First-principles data

Task: estimate the r2SCAN meta-GGA result for ordered Sr0.5Ca0.5Ni (Amm2, No. 38).
Answer: wavelength of the dip in reflectivity 570 nm and reflectivity at the bottom of the spectral dip 46 %

Q: What does r2SCAN meta-GGA give for AuGaN2V4 (P-6m2, No. 187)?
A: The wavelength of the dip in reflectivity is 670 nm and the reflectivity at the bottom of the spectral dip is 54 %.

Task: estimate the r2SCAN+rVV10 result for Ca2PdSi (R3m, No. 160).
Answer: wavelength of the dip in reflectivity 480 nm and reflectivity at the bottom of the spectral dip 34 %

Task: estimate the r2SCAN meta-GGA result for Ir4Ti4Zr5 (I4/m, No. 87).
Answer: wavelength of the dip in reflectivity 440 nm and reflectivity at the bottom of the spectral dip 44 %

Q: What does r2SCAN meta-GGA give for CuNi4Zn5 (P4/mmm, No. 123)?
A: The wavelength of the dip in reflectivity is 420 nm and the reflectivity at the bottom of the spectral dip is 35 %.

Q: What does r2SCAN meta-GGA give for ordered Mg0.2Zn0.8Ni (P4/mmm, No. 123)?
A: The wavelength of the dip in reflectivity is 390 nm and the reflectivity at the bottom of the spectral dip is 30 %.

Task: estimate the r2SCAN meta-GGA result for Sc2Pd9Pt (P4/mmm).
Answer: wavelength of the dip in reflectivity 630 nm and reflectivity at the bottom of the spectral dip 47 %

Q: What does r2SCAN meta-GGA give for Sr8Pd3Ag2 (Cmmm)?
A: The wavelength of the dip in reflectivity is 400 nm and the reflectivity at the bottom of the spectral dip is 32 %.

Q: What does r2SCAN+rVV10 give for AlAuSe2 (P2_1/m, No. 11)?
A: The wavelength of the dip in reflectivity is 520 nm and the reflectivity at the bottom of the spectral dip is 18 %.

Q: What does r2SCAN meta-GGA give for SbTiZn (P4/nmm, No. 129)?
A: The wavelength of the dip in reflectivity is 520 nm and the reflectivity at the bottom of the spectral dip is 44 %.

Q: What does r2SCAN meta-GGA give for Ba2Pd (Pnnm, No. 58)?
A: The wavelength of the dip in reflectivity is 440 nm and the reflectivity at the bottom of the spectral dip is 27 %.

Task: estimate the r2SCAN meta-GGA result for C3Si3Ta2V4 (C2/c, No. 15).
Answer: wavelength of the dip in reflectivity 420 nm and reflectivity at the bottom of the spectral dip 43 %

Task: estimate the r2SCAN meta-GGA result for CoMn3 (I4/mmm, No. 139).
Answer: wavelength of the dip in reflectivity 660 nm and reflectivity at the bottom of the spectral dip 51 %

Task: estimate the r2SCAN meta-GGA result for Al8Au4LaSi (I4/mmm, No. 139).
Answer: wavelength of the dip in reflectivity 650 nm and reflectivity at the bottom of the spectral dip 44 %

Task: estimate the r2SCAN meta-GGA result for LaPtSn2 (Cmcm, No. 63).
Answer: wavelength of the dip in reflectivity 580 nm and reflectivity at the bottom of the spectral dip 47 %

Q: What does r2SCAN meta-GGA give for MgIr2Sn (P4/mmm)?
A: The wavelength of the dip in reflectivity is 470 nm and the reflectivity at the bottom of the spectral dip is 40 %.

Q: What does r2SCAN+rVV10 give for ordered Ta0.5Nb0.5Se2 (C2/m, No. 12)?
A: The wavelength of the dip in reflectivity is 450 nm and the reflectivity at the bottom of the spectral dip is 22 %.

Q: What does r2SCAN meta-GGA give for Ba2Ga2Pd (C2/m, No. 12)?
A: The wavelength of the dip in reflectivity is 420 nm and the reflectivity at the bottom of the spectral dip is 41 %.

Task: estimate the r2SCAN meta-GGA result for ordered AuGa0.5Al1.5 (P-4m2, No. 115).
Answer: wavelength of the dip in reflectivity 530 nm and reflectivity at the bottom of the spectral dip 26 %

Task: estimate the r2SCAN meta-GGA result for RuSi2Y (P2_1/m, No. 11).
Answer: wavelength of the dip in reflectivity 440 nm and reflectivity at the bottom of the spectral dip 39 %

Task: estimate the r2SCAN meta-GGA result for AuNiTa6 (Pm-3, No. 200).
Answer: wavelength of the dip in reflectivity 740 nm and reflectivity at the bottom of the spectral dip 62 %

Q: What does r2SCAN meta-GGA give for Ti4GeN2 (Cmcm)?
A: The wavelength of the dip in reflectivity is 430 nm and the reflectivity at the bottom of the spectral dip is 41 %.

Task: estimate the r2SCAN meta-GGA result for LaMgNiIn3 (Pmma).
Answer: wavelength of the dip in reflectivity 410 nm and reflectivity at the bottom of the spectral dip 55 %

Q: What does r2SCAN meta-GGA give for BaSrAuGe2Si (Fmmm)?
A: The wavelength of the dip in reflectivity is 420 nm and the reflectivity at the bottom of the spectral dip is 39 %.